Simulation summary

Within DFT-HSE06, an O vacancy with added SH near the interface of amorphous Al2O3 on amorphous InGaZnO4 (0.2 Å into the amorphous InGaZnO4 from interface 1) (remark: one site in one model; a lower structure may be missing; the passivant doesn't stay bonded at the defect; not checked against measurements) is found to have an E_b (positive if bound) relative to an isolated SH radical at fixed charge +2 of 1.12 eV, an energy gain upon attaching a gas-phase SH radical (E_F − E_VBM = 0 in amorphous InGaZnO4) of 4.48 eV, a BE vs. free SH radical (mid-gap E_F in a-InGaZnO4, positive = bound) of 2.42 eV and an energy gained on binding a free SH radical with the Fermi level at the bottom of the amorphous InGaZnO4 conduction band of 2.38 eV.